compound & space group & case & theory & remark & result & experimental value \\
\hline
ordered WSe₀.₅Te₁.₅ & No. 12 & 2D sheet, 2-layer slab & HSE06@PBE & - & calculated Eg^dir 1.532 eV & - \\
ordered RuGe₀.₅Si₀.₅(100) & No. 4 & film thickness 4.8 Å & DFT (PBEsol) & - & E_surf 2.0 J/m^2 & - \\
MoReS₂Se₂ & No. 1 & neutral Mo interstitial (Moᵢ), calculated in a cell of 24 atoms & r2SCAN meta-GGA & doubtful: the cells may differ in a second way, such as a distortion that only some of them made, so their differences needn't come from the stated change & average DOS within approximately ±0.4 eV of the Fermi level 0.419 states/eV per atom & - \\
MgAg₂ & No. 12 & - & DFT (PBE) & - & average DOS within approximately ±0.2 eV of the Fermi level 0.268 states/eV per atom & - \\
WC-type MoP(112̄0) & - & film thickness 8.0 Å & r2SCAN+rVV10 & - & average DOS within approximately ±0.2 eV of the Fermi level 0.887 states/eV per atom & - \\
PdNiSi2 & Pmc21 & - & DFT-LDA & - & average DOS within approximately ±0.4 eV of the Fermi level 0.286 states/eV per atom & - \\
HfSn₃S₈ & No. 8 & neutral Sn interstitial (Snᵢ), calculated in a cell of 24 atoms & r2SCAN meta-GGA & - & calculated E_gap (HOMO-LUMO) 0.000 eV & - \\
CsCl-type RuTi(110) & - & film thickness 8.6 Å & BLYP & - & electron work function 4.2 eV & - \\
SiO₂ & - & (001)-oriented film, thickness ≈ 8 Å, Hf substituted for the outermost Si & DFT (PBEsol) & - & E_vac − E_CBM 1.5 eV & - \\
MnP-type ZrTe & - & - & DFT-LDA & - & average DOS within approximately ±0.2 eV of the Fermi level 0.427 states/eV per atom & - \\
Co5Pd3N2 & I4/mmm & - & DFT (PBE) & doubtful: the cell and its end members may not have kept one structure & ΔE_mix vs. Pm3̄m Co₄N and Pm3̄m Pd₄N -65.12 meV/atom & - \\
HfSSe & No. 156 & - & HSE06@PBE & - & calculated Eg^dir 2.527 eV & - \\
Zr₂PdZn & No. 123 & - & PET-OMat-S (machine-learned potential) & - & average volume per atom 19 Å3/atom & - \\
Hf₂S & No. 63 & substitutional Br impurity at the S site (Br_{S}), -0.75% biaxial strain in the (112̄0) plane, 1/8 doping & DFT (PBE) & - & lattice parameter along the a axis 3.422 angstrom; lattice parameter b 5.814 angstrom; lattice parameter c 11.70 angstrom; average distance from the impurity site to the 6 nearest atoms 2.720 angstrom; per-atom volume change ΔV/V0 0.460 % & - \\
TlGaS₂ & No. 156 & 2D sheet, 2-layer slab & HSE06@PBE & doubtful & VBM depth below vacuum 7.1 eV & - \\
B33 ZrNi & Cmcm & (110) surface, 9.3 Å film & DFT (PBEsol) & - & calculated energy gap 0.0 eV & bulk ZrNi (CrB type, Cmcm): band gap 0 eV (a metal, no gap) \\
lautite (CuAsS) & - & (010) slab, film thickness 3.8 Å & revPBE+D3(BJ) & - & E_surf 0.8 J/m^2 & - \\
ordered Ba₀.₅Sr₀.₅TiO₃ & No. 160 & neutral vacancy on the Ti sublattice (V_{Ti}) (site 2 of 2), 30-atom cell, μi = μi(pure element) & DFT (PBE) & doubtful & ΔEf 14.0 eV & - \\
perovskite KMgF₃ & - & - & HSE06@PBE & - & calculated energy gap 9.5 eV & - \\
Ta₃W₄ & No. 146 & - & WC & - & average DOS within approximately ±0.4 eV of the Fermi level 0.581 states/eV per atom & - \\
LaCu₂Si₂ & No. 139 & - & DFT (PBEsol) & - & lattice parameter along the a axis 4.112 angstrom; lattice parameter c 9.821 angstrom; crystal density 6.443 g/cm3; mean nearest-neighbour distance 2.553 angstrom; shortest interatomic distance 2.403 angstrom & a = 4.152, c = 9.932 Å (ThCr2Si2 type, powder, 300 K, X-ray diffraction) \\
La3Sc & Imm2 & Hf substituting for Sc, 11.1% Hf & DFT (PBEsol) & - & average DOS within approximately ±0.4 eV of the Fermi level 1.637 states/eV per atom & - \\
MgZr(112̄0) & No. 166 & film thickness 7.6 Å & DFT-LDA & doubtful: it includes the strain energy of another functional's geometry & E_surf 1.5 J/m^2 & - \\
CsCl-type MgSc(110) & - & film thickness 7.6 Å & r2SCAN meta-GGA & - & mean nearest-neighbour distance 3.064 angstrom; geometric slab thickness excluding atomic radii 5.144 angstrom; shortest interatomic distance 3.009 angstrom & - \\
K₄BiSbO₅ & No. 38 & - & DFT (PBE) & - & E_f -1.3 eV/atom & - \\
ordered MoTe₀.₅S₁.₅ & - & 2D sheet & RPBE & - & electron band mass 0.63 m_e & - \\
Ga₆Te₅Se & - & 2D sheet & DFT (PBEsol) & doubtful & E_vac − E_CBM 3.8 eV & - \\
Fe₂CoNi & No. 47 & - & EAM (force field) & - & softest optical mode frequency at q = 0 (negative if unstable) 84.19 cm-1 & - \\
SnSb₂S₂Te₂(101̄1) & No. 166 & film thickness 10.6 Å & r2SCAN meta-GGA & doubtful: the gap is so narrow that the bands may be crossed or inverted & calculated energy gap 0.1 eV & - \\
SnGe₂O₆ & No. 5 & - & vdW-DF & - & electron band mass 0.42 m_e & - \\
ordered Ga₀.₅Al₀.₅N & No. 160 & - & r2SCAN meta-GGA & - & lattice parameter along the a axis 3.135 angstrom; lattice parameter c 15.36 angstrom & - \\
Cu2TlSe2 & I4/mmm & (100) surface, 3.8 Å film & r2SCAN meta-GGA & - & electron work function 5.1 eV & - \\